Calculated properties

Formula  System  Theory  Result
In-doped wurtzite Zn$_{0.67}$Mg$_{0.33}$O with In on 4.17% of cation sites and charge-compensating vacancies on 2.08% of cation sites  0 GPa, Zn$_{29}$Mg$_{16}$In$_{2}$O$_{48}$ quasirandom supercell, single configuration  r2SCAN+rVV10  mean net Bader charge of Zn 1.28 e; mean net Bader charge of Mg 1.74 e; mean net Bader charge of In 1.85 e; mean net Bader charge of O -1.43 e
wurtzite Zn0.67Mg0.33O with Sc on 8.33% of the cation sites and compensating vacancies on 4.17% of the cation sites  stress-free, one quasi-random Zn26Mg16Sc4O48 cell  r2SCAN+rVV10  mean net Bader charge of Zn 1.28 e; mean net Bader charge of Mg 1.74 e; mean net Bader charge of Sc 2.05 e; mean net Bader charge of O -1.44 e
zinc blende ZnS with Cd on 25% of the cation sites  stress-free, one quasi-random Zn36Cd12S48 cell  r2SCAN+rVV10  mean net Bader charge of Zn 0.97 e; mean net Bader charge of Cd 0.92 e; mean net Bader charge of S -0.96 e
Sc-doped wurtzite Zn$_{0.67}$Mg$_{0.33}$O with Sc on 12.5% of cation sites and charge-compensating vacancies on 6.25% of cation sites  0 GPa, Zn$_{23}$Mg$_{16}$Sc$_{6}$O$_{48}$ quasirandom supercell, single configuration  r2SCAN+rVV10  mean net Bader charge of Zn 1.28 e; mean net Bader charge of Mg 1.74 e; mean net Bader charge of Sc 2.04 e; mean net Bader charge of O -1.45 e
rock salt Zn0.67Mg0.33O with Y on 12.5% of the cation sites and compensating vacancies on 6.25% of the cation sites  stress-free, one quasi-random Zn23Mg16Y6O48 cell  r2SCAN+rVV10  mean net Bader charge of Zn 1.31 e; mean net Bader charge of Mg 1.75 e; mean net Bader charge of Y 2.17 e; mean net Bader charge of O -1.48 e